{"compound": "V4Mo3Fe intermetallic", "space_group": "P4/mmm, #123", "system": "neutral Fe(Mo) center (8-fold site), 32 atoms per supercell, pure elements as reference", "method": "SevenNet-0 (machine-learned potential)", "defect formation energy [eV]": 0.5}
{"compound": "Ti2Nb8Ge3Si3", "space_group": "P1, #1", "system": "neutral Ge(Nb) center (site 2 of 4), 32 atoms per supercell, pure elements as reference", "method": "optB88-vdW", "remark": "doubtful: it includes the strain energy of another functional's geometry", "defect formation energy [eV]": 1.9}
{"compound": "In3GaPSb3", "space_group": "P1", "system": "neutral Ga-on-Sb antisite (next to 4 In), 32-atom cell, from the pure elements", "method": "MACE-MPA-0+D3(BJ) (machine-learned potential)", "defect formation energy [eV]": 0.7}
{"compound": "BaMg2AuZn intermetallic", "space_group": "I4mm, #107", "system": "neutral V(Ba) center, 25 atoms per supercell, pure elements as reference", "method": "hybrid DFT (HSE06)", "remark": "doubtful: it includes the strain energy of another functional's geometry", "defect formation energy [eV]": 2.6}
{"compound": "MgScCu2Ga2 intermetallic", "space_group": "P-3m1, #164", "system": "neutral Mg(Cu) center, 36 atoms per supercell, pure elements as reference", "method": "hybrid DFT (HSE06)", "remark": "doubtful: it includes the strain energy of another functional's geometry", "defect formation energy [eV]": 0.7}
{"compound": "Pt11Al5 intermetallic", "space_group": "P2/m, #10", "system": "neutral V(Al) center (next to 2 Al and 10 Pt), Pt-rich limit, 32-atom supercell", "method": "DFT (PBEsol)", "defect formation energy [eV]": 0.7}
{"compound": "SnGe5Te6", "space_group": "Pm, #6", "system": "neutral V(Te) center (site 3 of 4), 24 atoms per supercell, pure elements as reference", "method": "DFT (r2SCAN)", "defect formation energy [eV]": 1.7}
{"compound": "Y3Pt2Ni", "space_group": "P21/m", "system": "neutral Pt vacancy (next to 2 Ni and 7 Y), 24-atom cell, from the pure elements", "method": "DFT (PBEsol)", "defect formation energy [eV]": 2.9}